Computed values

Formula & Symmetry & System & Theory & Result & lab value \\
\hline
GaInTe3 & Cmc21 & uniaxial strain ∥ [100]: +3% & r²SCAN+D3(BJ) & volume 32 Å³/atom & - \\
fluorite-type CoSi2 & Fm-3m & +3% biaxial strain in the (110) plane, other dimensions held & r²SCAN & phonon-limited resistivity at 300 K 12 μΩ cm & unstrained CoSi2 (Fm-3m): resistivity 15 μΩ cm (single crystal, 298 K, high residual resistivity from defects) \\